Crystal; Symmetry; Method; Result
Mn2ZnGa; No. 139; r²SCAN; "density 7.24 g/cm³; energy above competing phases 13 meV/atom; states at Fermi level 0.46 per eV per atom"
La2BiS5; No. 139; r²SCAN+rVV10; "density 5.56 g/cm³; energy above competing phases 244 meV/atom; cohesive energy 4.81 eV/atom; states at Fermi level 0.08 per eV per atom"
CsCuPoTe2Se; No. 19; r²SCAN+rVV10; "density 6.09 g/cm³; cohesive energy 2.96 eV/atom"
1T-chromium disulfide; -; r²SCAN+rVV10; "density 3.73 g/cm³; cohesive energy 4.06 eV/atom; states at Fermi level 0.521 per eV per atom"
Cs3Fe3Os4O16; No. 215; r²SCAN+U; "density 4.97 g/cm³; energy above competing phases 38 meV/atom"
MgZrSe3; R-3; r²SCAN+rVV10; "density 4.88 g/cm³; cohesive energy 4.65 eV/atom"
Th2PON; No. 156; r²SCAN+rVV10; "density 9.09 g/cm³; cohesive energy 7.38 eV/atom"
Co4CuC4; P-3m1; r²SCAN; "density 7.27 g/cm³; energy above competing phases 504 meV/atom; cohesive energy 5.41 eV/atom; states at Fermi level 0.52 per eV per atom"
Sc3FeC4; No. 71; r²SCAN; "density 4.42 g/cm³; energy above competing phases -17 meV/atom; cohesive energy 6.40 eV/atom; states at Fermi level 0.25 per eV per atom"
Li2BiIO5; No. 2; r²SCAN; "density 5.91 g/cm³; energy above competing phases 67 meV/atom; cohesive energy 3.59 eV/atom"
TaNb2O5; P1; r²SCAN; "density 7.18 g/cm³; energy above competing phases 4 meV/atom; cohesive energy 7.10 eV/atom"
Li2HgO2; No. 166; r²SCAN; "density 6.61 g/cm³; energy above competing phases 48 meV/atom; cohesive energy 3.29 eV/atom"